PBEsol ΔSCF on r2SCAN+rVV10 geometries gives a surface Al atom (bonded to F and 3 O; 1.6 Å below the adsorbate-free surface's top heavy atom) beside intact adsorbed HF on amorphous Al2O3 with 7.2 F per nm² (coverage 0.90 per nm²) (remark: its lab check passed, but had no case like this; one small patch, and a learned potential made the glass; the surface is metastable, as it has a lower form; at best metastable, as a reacted form is lower; a bond of the surface opens) a ΔBE(Al 2p3/2) vs. the substrate peak of -0.12 eV.